{"formula": "BaNiO3-type barium zirconium selenide", "xc": "DFT-PBE", "energy of formation [eV/atom]": -1.6}
{"formula": "rhodium aluminide", "sg": "Pm3̄m", "case": "keeping the RhIn lattice", "xc": "MACE-MPA-0 (machine-learned potential)", "shear modulus (Hill average) [GPa]": 29.63, "Young's modulus (Hill average) [GPa]": 74.21, "elastic constant C11 [GPa]": 81.01, "elastic constant C12 [GPa]": 34.42, "elastic constant C44 [GPa]": 34.80, "Poisson's ratio (Hill average)": 0.252}
{"formula": "Li₂NaAs", "sg": "Fm3̄m", "xc": "DFT (LDA)", "hole mass (harmonic mean over directions) [m_e]": 0.277, "shear modulus (Hill average) [GPa]": 30.51, "Young's modulus (Hill average) [GPa]": 72.86, "elastic constant C11 [GPa]": 70.90, "elastic constant C12 [GPa]": 24.07}
{"formula": "W₃MoSe₈", "sg": "Pmm2", "case": "under an applied pressure of 1.5 GPa", "xc": "GFN1-xTB (tight binding)", "volume [Å³/atom]": 19}
{"formula": "Pt₆TiSi₂", "sg": "P6̄", "case": "biaxially strained by -1% in the (0001) plane", "xc": "rSCAN", "volume [Å³/atom]": 15}
{"formula": "SnGe", "sg": "F-43m", "xc": "DFT (LDA)", "remark": "without LO-TO splitting", "top optical phonon [cm-1]": 239}
{"formula": "ZrPtSe₂Te₂", "case": "2D sheet, isotropic in-plane strain of +1.5%", "xc": "PET-OMAD-S (machine-learned potential)", "energy relative to the unstrained cell [meV/atom]": 3.481, "mean in-plane stress, positive in tension [N/m]": 0.910}
{"formula": "Ba2VOF6", "sg": "Cc", "xc": "PBE+U", "largest spin moment on one atom [μB]": 1.040}
{"formula": "Mo₃NbS₈", "sg": "P6̄m2", "xc": "PBE+D3(BJ)", "volume [Å³/atom]": 18}
{"formula": "CoNiRu", "sg": "Imm2", "case": "keeping the CoNiCu lattice", "xc": "DFT-PBEsol", "mean distance to the nearest neighbour [Å]": 2.456, "mean distance from the Ru site to its 12 nearest neighbours [Å]": 2.474}
{"formula": "Pt₂In₃Ga", "sg": "P4̄m2", "case": "+2% uniaxial strain parallel to [100]", "xc": "DFT-PBE", "density of states within about 0.2 eV of the Fermi level [states/eV per atom]": 0.413, "energy relative to the unstrained cell [meV/atom]": 1.437, "uniaxial stress, positive in tension [GPa]": 1.145}
{"formula": "hcp Al", "sg": "P63/mmc", "xc": "SevenNet-l3i5 (machine-learned potential)", "remark": "without LO-TO splitting", "top optical phonon [cm-1]": 257}